Computed values

According to DD-RSH-CAM, interstitial As in WO3 (P21/c) (remark: this charge state isn't settled) has a nearest-neighbor As-O distance (charge state +5) of 1.80 Å.